{"compound": "Fr2Tl3I5", "space_group": "C2/m", "method": "hybrid DFT (HSE06)", "minimum interatomic distance [Å]": 3.438}
{"compound": "rhombohedral GeTe", "system": "germanium-site beryllium, 1 out of 16", "method": "DFT (r2SCAN)", "lattice constant a [Å]": 4.167, "lattice parameter c [Å]": 11.25, "doped-site bond distance d_avg, averaged over the 6 nearest neighbours [Å]": 3.053, "relative change in mean atomic volume [%]": 0.318}
{"compound": "Al4Ga4Te3Se5", "space_group": "#156", "method": "r2SCAN+D3(BJ)", "calculated largest spacing between adjacent energy levels near the Fermi level [eV]": 0.936, "calculated energy separation between the highest filled and lowest empty states [eV]": 0.936}
{"compound": "Cd4S3Te", "space_group": "Cm", "method": "PET-OMAD-S+D3(BJ) (machine-learned potential)", "arithmetic mean of the Voigt and Reuss shear moduli [GPa]": 11.35, "E_VRH [GPa]": 31.95, "highest Γ-point phonon frequency of the simulation cell [cm-1]": 292.2, "Poisson's ratio (Hill)": 0.408, "longitudinal sound speed in the polycrystalline material [km/s]": 3.683, "isotropic aggregate V_S [km/s]": 1.454}
{"compound": "CoFeB2", "space_group": "#38", "method": "DFT-PBEsol", "bulk elastic modulus [GPa]": 314}
{"compound": "InSb5Te9", "space_group": "#8", "method": "r2SCAN+D4", "remark": "doubtful: the gap is so narrow that the bands may be crossed or inverted", "calculated VBM–CBM gap [eV]": 0.1}
{"compound": "La2PdAu3Ge4", "space_group": "C222", "system": "Cd substituting for Au (4-fold site), 1 in 9", "method": "hybrid DFT (HSE06)", "electronic DOS in a window of about ±0.4 eV centered on the Fermi energy [states/eV per atom]": 0.315}
{"compound": "polar orthorhombic ZrO2(110)", "system": "film thickness 7.3 Å", "method": "SevenNet-0 (machine-learned potential)", "surface formation energy [J/m^2]": 1.2, "measured": "ZrO2 (monoclinic, P21/c): mean surface energy 2.9 J/m² (surface enthalpy, hydrated surface, averaged over facets, calorimetry on nanoparticles)"}
{"compound": "Y3AlN", "space_group": "Cmcm", "method": "r2SCAN+SOC", "electronic DOS in a window of about ±0.4 eV centered on the Fermi energy [states/eV per atom]": 0.672}
{"compound": "Pd2ZrSb(10-10)", "space_group": "#194", "system": "film thickness 7.7 Å", "method": "DFT (r2SCAN)", "⟨d_NN⟩ [Å]": 2.621, "film thickness t from the outermost nuclear positions [Å]": 5.988, "minimum interatomic distance [Å]": 2.562}
{"compound": "V2NbTa2N5", "space_group": "#156", "method": "DFT-PBEsol", "electronic DOS in a window of about ±0.4 eV centered on the Fermi energy [states/eV per atom]": 0.163}
{"compound": "ZrHf2S2Se4", "space_group": "#12", "system": "atomically thin sheet, 1 layer thick", "method": "rVV10", "ΔH_f [eV/atom]": -1.3}
{"compound": "Zr3In2Al", "space_group": "P4/mmm", "system": "neutral H interstitial, 24-atom cell", "method": "WC", "electronic DOS in a window of about ±0.4 eV centered on the Fermi energy [states/eV per atom]": 0.668}
{"compound": "Ir2InGa", "space_group": "P4/mmm", "system": "(110) surface, 12.6 Å film", "method": "r2SCAN+SOC", "surface formation energy [J/m^2]": 1.6}
{"compound": "HgCd4S4Te(100)", "space_group": "#44", "system": "film thickness 8.5 Å", "method": "DFT (LDA)", "calculated VBM–CBM gap [eV]": 1.0}
{"compound": "Mo4C3", "space_group": "R3m", "system": "neutral Mo vacancy (site 1 of 4), 28-atom cell", "method": "r2SCAN+SOC", "electronic DOS in a window of about ±0.4 eV centered on the Fermi energy [states/eV per atom]": 0.536}
{"compound": "Au8In2Ge", "space_group": "Immm", "system": "(001) surface, 11.8 Å film", "method": "DFT (r2SCAN)", "WF [eV]": 4.4}
{"compound": "Al5Ni2Ta(100)", "space_group": "#139", "system": "film thickness 7.9 Å", "method": "hybrid DFT (HSE06)", "WF [eV]": 4.4}
{"compound": "HfSbTe4", "space_group": "#12", "system": "atomically thin sheet, 2-layer-thick film", "method": "r2SCAN+rVV10", "calculated VBM–CBM gap [eV]": 0.0}
{"compound": "B2 CuPd", "system": "copper-site silicon, x_Si = 6.25%", "method": "DFT (r2SCAN)", "lattice constant a [Å]": 2.977, "doped-site bond distance d_avg, averaged over the 8 nearest neighbours [Å]": 2.495, "relative change in mean atomic volume [%]": -0.203}
{"compound": "Hg2ZnCd3S2Se4", "space_group": "P1", "method": "Stillinger-Weber (force field)", "volume [Å³/atom]": 26}
{"compound": "AgBC4N4", "space_group": "P-43m", "system": "Lu substituting for Ag, 1 in 4", "method": "DD-PBE0", "calculated largest spacing between adjacent energy levels near the Fermi level [eV]": 5.666, "calculated energy separation between the highest filled and lowest empty states [eV]": 2.055, "net μ_spin per cell [μB]": 2}
{"compound": "Cu11Sb3", "space_group": "Pm", "system": "Co substituting for Cu (site 6 of 6), 1 in 22", "method": "DFT (r2SCAN)", "lattice constant a [Å]": 4.816, "lattice parameter b [Å]": 4.250, "lattice parameter c [Å]": 9.864, "doped-site bond distance d_avg, averaged over the 12 nearest neighbours [Å]": 2.671, "relative change in mean atomic volume [%]": -0.062}
{"compound": "Al3Cu2NiZr3(10-10)", "space_group": "#189", "system": "film thickness 22.5 Å", "method": "HISS", "electronic DOS in a window of about ±0.2 eV centered on the Fermi energy [states/eV per atom]": 0.308}
{"compound": "Ni5Co3", "space_group": "#10", "system": "neutral carbon at an interstitial site, Ni-rich environment, 32 atoms per supercell", "method": "PET-OMat-S (machine-learned potential)", "formation energy [eV]": 0.8}
{"compound": "W2SSe3", "space_group": "P3m1", "system": "neutral W vacancy (site 1 of 4), 48-atom cell", "method": "rVV10", "remark": "doubtful: the moment doesn't fit the electron count, so bands are partly filled on this k-mesh", "net μ_spin per cell [μB]": 0.644, "maximum local spin moment [μB]": 0.092}
{"compound": "AsNbO4", "space_group": "#2", "system": "arsenic-site tin, 1 out of 6", "method": "r2SCAN+rVV10", "net μ_spin per cell [μB]": 1}
{"compound": "SrPt2Ge", "space_group": "P63/mmc", "system": "(10-10) surface, 7.5 Å film", "method": "hybrid DFT (HSE06)", "remark": "doubtful: it includes the strain energy of another functional's geometry", "surface formation energy [J/m^2]": 1.3}
{"compound": "AlGaN2(100)", "space_group": "#33", "system": "film thickness 8.2 Å", "method": "hybrid DFT (HSE06)", "calculated minimum direct band gap [eV]": 3.448}
{"compound": "Ga2Au2Y", "space_group": "#139", "system": "gallium-site zinc, 1 out of 10", "method": "DFT-PBEsol", "electronic DOS in a window of about ±0.4 eV centered on the Fermi energy [states/eV per atom]": 0.446}
{"compound": "Sn4Co", "space_group": "#125", "method": "SOGGA", "electronic DOS in a window of about ±0.2 eV centered on the Fermi energy [states/eV per atom]": 0.437}
{"compound": "Hf5Si4", "space_group": "#92", "system": "silicon-site tin (site 1 of 2), 1 out of 16", "method": "hybrid DFT (HSE06)", "remark": "doubtful: it includes the strain energy of another functional's geometry", "energy of substitution [eV]": 1.7}